Calculated properties

TiZn16Ge7Si8As32 (P-4) | r2SCANh | heat of formation: -0.28 eV/atom
Cu₅U (F-43m, No. 216) | r²SCAN | heat of formation: 0.02 eV/atom
MoWB (Fmmm, No. 69) | r²SCAN | heat of formation: -0.31 eV/atom
Co5ZnGa4 (P4/mmm) | r²SCAN | heat of formation: -0.14 eV/atom
Sn2AsTe (R-3m) | r2SCAN+rVV10 | heat of formation: -0.09 eV/atom
La4Ir11 (P-3m1) | r2SCAN+rVV10 | heat of formation: -0.59 eV/atom
Au₄Pt₃IrZr₄ (Amm2, No. 38) | LDA | heat of formation: -0.87 eV/atom
BeAl4B2O10 (P21/c) | r²SCAN | heat of formation: -3.03 eV/atom
ThCr₄La₁₁N₂₀ (C2, No. 5) | r²SCAN | heat of formation: -1.42 eV/atom
ScKTeSe (R3m, No. 160) | r2SCAN+rVV10 | heat of formation: -1.67 eV/atom
Hf2TiNbC4 (P2/m) | r²SCAN | heat of formation: -0.95 eV/atom
ordered K₁.₅Na₀.₅Zn₆O₇ (Pm, No. 6) | r2SCAN+rVV10 | heat of formation: -1.62 eV/atom
Cs₈H₃O (R-3m, No. 166) | r2SCAN+rVV10 | heat of formation: -0.44 eV/atom
AlTaIr₂ (I4/mmm, No. 139) | LDA | heat of formation: -0.74 eV/atom
PdK₂S (P6₃/mmc, No. 194) | r²SCAN | heat of formation: -0.76 eV/atom
La6Cu7Sb8 (R3) | r²SCAN | heat of formation: -0.83 eV/atom
Ba₄O₅ (R-3m, No. 166) | r²SCAN | heat of formation: -2.38 eV/atom
ordered Sr₀.₅Ca₀.₅HfO₃ (Pmn2₁, No. 31) | r2SCAN+rVV10 | heat of formation: -3.70 eV/atom
La5RuGe3 (Pnma), no spin | r²SCAN | heat of formation: -0.81 eV/atom
Bi2PtIr2Te4 (P-3m1) | r2SCAN+rVV10 | heat of formation: -0.28 eV/atom
AlHg₂Pd₂ (Cmmm, No. 65) | r²SCAN | heat of formation: -0.47 eV/atom
Cu₅Pt₂₇ (I4/mmm, No. 139) | r²SCAN | heat of formation: -0.10 eV/atom
PbSnCl2F4 (Cm) | r2SCAN+rVV10 | heat of formation: -2.25 eV/atom
Ga₂CuFe (Fm-3m, No. 225) | r²SCAN | heat of formation: 0.00 eV/atom